an As vacancy near the interface of Al2O3 on cation-terminated In0.5Ga0.5As(001), 4.8 Å into the In0.5Ga0.5As from interface 2, the lower cation-terminated (001) face of In0.5Ga0.5As against Al2O3, at a site bonded to 2 Ga + 2 In; r2SCAN (remark: one site in one model; one charge is only metastable; the defect moves or rebonds away from this site; includes a wider rearrangement of the stack; not converged with the cell's size; the same calculation in HSE06 missed its lab check); defect transition level (-2/-3) above EV of In0.5Ga0.5As: 0.78 eV